formula  space group  method  remark  energy of mixing ΔE_mix (reference states: LuAlF6 and LuAlH6, both in space group Fm-3m) [meV/atom]
tetragonal AlLuH5F  No. 107  WC  doubtful: it includes the strain energy of another functional's geometry  2.145